Computed values

According to DFT (r2SCAN), an O vacancy with added H and F near the interface of Al2O3 on GaN(0001) (0.8 Å into the amorphous Al2O3 from interface 1, the Ga face, (0001), of GaN against Al2O3) (remark: one site in one model; a lower structure may be missing; not checked against measurements) has a binding energy (positive if bound) relative to free H and F atoms, charge +2 before and after of 8.50 eV, a binding energy (positive if bound) relative to a free H atom and a free F atom (Fermi level at the VBM of GaN) of 8.50 eV and a binding energy (positive if bound) relative to a free H atom and a free F atom (Fermi level at mid-gap of GaN) of 8.50 eV.
At the hybrid DFT (HSE06) level, Sc at the Zr position (ScZr) in monoclinic zirconium oxide (space group P2_1/c, monoclinic) (charge 0, spin 1/2, about C1 symmetry, nucleus: O with 3 Zr at 2.05 to 2.21 Å, 2.7 Å from the atom with the most spin) (remark: a lower, rearranged state exists) shows a ¹⁷O Fermi contact term of -11.0 MHz, an anisotropic ¹⁷O hyperfine coupling constant b (A∥ = a + 2b) of -9.81 MHz, a quadrupolar coupling constant χ of oxygen-17 of -1.44 MHz, an asymmetry parameter η of 0.80, an integrated spin magnetization in the atom's Voronoi volume of 0.056 electrons and a net s-electron spin within the atom's projector augmented-wave sphere of 0.002 electrons.